First-principles data

Q: What does DFT-PBEsol give for a single Ru adatom on Ti(0001) with both in-plane lattice constants reduced by 3% (remark: not checked against measurements; probably depends on the cell's size; the clean slab's structure differs between functionals)?
A: The hopping diffusion barrier in the easiest direction is 0.357 eV.